Computed values

* LiAuS2 (lithium gold sulfide) in C2/m, No. 12: HSE06 hybrid DFT theoretical smallest direct gap 1.841 eV
* Na2ZnSnS4 in I-42m: DFT (PBEsol) elastic constant C33 68.80 GPa, elastic constant C44 2.18 GPa, Poisson's ratio (Hill average) 0.413
* CdGa2HfO6 in P-3m1, (11-20) surface, 5.1 Å film: DFT (PBEsol) ionization potential 5.85 eV
* Sn3Si4Ge7 in Imm2, No. 44, silicon-site aluminum (site 4 of 4), sublattice concentration 1/8: DFT-LDA (remark: doubtful: it includes the strain energy of another functional's geometry) substitution energy 0.10 eV
* Mg9Si5 (magnesium silicide) in P63/m, No. 176, silicon-site germanium (site 2 of 3), sublattice concentration 1/10: DFT (PBEsol) substitution energy -0.30 eV
* Hf2Zr4Pt3AuNi2Al6 in Cm: r2SCAN+rVV10 energy of formation -0.90 eV per atom
* Cu-Pt-Ag compound Cu2Pt3Ag4 in Imm2, No. 44: MACE-MPA-0 (machine-learned potential) volume 15.9 Å³ per atom
* Mo-Zn compound Mo3Zn in Pm-3n, No. 223: vdW-DF2 density of states within about 0.4 eV of the Fermi level 0.738 states/eV per atom
* W4MoS6Te4, sheet: HISS (remark: doubtful) ionization potential 5.31 eV
* Ti5S4 (titanium sulfide) in I4/m, No. 87, (110) surface, 6.6 Å thin film: PET-OMat-S (machine-learned potential) surface energy 0.62 J/m²
* Ti2PdN (titanium palladium nitride) in P63/mmc, No. 194, neutral nitrogen vacancy, 32 atoms/cell: HSE06 hybrid DFT density of states within about 0.4 eV of the Fermi level 0.586 states/eV per atom
* NaAlSe2 in C2/c, Sb substituting for Se, 1 in 16: PBEsol+SOC net spin moment of the cell 0.970 μB, largest spin moment on one atom 0.254 μB, largest orbital moment on one atom, in size 0.051 μB